First-principles data

Formula	Symmetry	Theory	Photon energy at α = 5 × 10⁴ cm⁻¹ for an insulator in DMFT [eV]	α_sol (200 nm film, DMFT) [%]	Absorption coefficient at a wavelength of 633 nm from dynamical mean-field theory [per μm]	633 nm optical reflectivity within DMFT [%]
Cr3VO6	R32	r2SCAN+DMFT at 600 K with no U on the anions	1.6	70	10.1	23